Calculated properties

* porous organosilicate glass (SiCOH) with two methyl groups to three Si (modelled as Si27C18O45H54), reaction Si-O + HBr → Si-Br + H-O of one molecule with one Si-O bond, at one 1.61 Å bond picked as typical, with the attacked Si bonded to 4 O, and the leaving O to 2 Si at an angle of 143° to the bond: r²SCAN+rVV10 (remark: the glass is a bond-switching model) zero-point energy correction to the pre-reaction complex energy (relative to the free gas and the empty glass) 0.04 eV, ZPVE contribution to the reaction energy ΔE_r (w.r.t. the gas-phase reactant and guest-free glass) 0.13 eV